r²SCAN gives the (1 0 0) face of monoclinic Ag3LiMg (P2_1/m) an E_surf of 0.9 J/m².
r²SCAN predicts that the (10-14) face of rhombohedral ordered PbTe0.5S0.5 (R-3m) has an E_surf of 0.2 J/m².